First-principles data

We ran LDA on Ga2AlAsN2 (C2221) (remark: doubtful: it includes the strain energy of another functional's geometry) and found that its heat of formation is -0.53 eV per atom.
When PbCd4Se5 (Imm2) is calculated with GGA-PBEsol, the average volume per atom is 30.1 Å3/atom.